First-principles data

a (112̄0)-oriented rhombohedral InAlSbAs surface [#160] was studied in r²SCAN+rVV10, where its surface energy per unit area equals 0.7 J m⁻².
Within r2SCAN meta-GGA, tetragonal FePd₆Pt₄Cd [#123] is found to have a net spin moment of 0.5 μ_B/atom.
a (011)-oriented orthorhombic CoRuSiP surface [#31] (spin polarization neglected) was studied in r2SCAN meta-GGA, where its surface energy per unit area equals 2.1 J m⁻².
CuScTi11O24 [P-1] was studied in r²SCAN+U, where its computed bandgap equals 0.6 eV.
Within r²SCAN+rVV10, orthorhombic Bi₂HfS₅ [#62] (remark: with spin-orbit coupling) is found to have an energy above the lowest-energy combination of other phases of 33 meV/atom.
orthorhombic Na₂V₆C₁₁ [#69] was studied in r2SCAN meta-GGA, where its cell volume per atom equals 11 Å^3/atom.
Within r2SCAN meta-GGA, RuO4 [C2/c] is found to have a shear modulus G of 7 GPa and a tensile modulus of 17 GPa.
a (0001)-oriented hexagonal Mg₂SnTe₃ surface [#194] was studied in r²SCAN+rVV10, where its valence band maximum below the vacuum level equals 4.0 eV.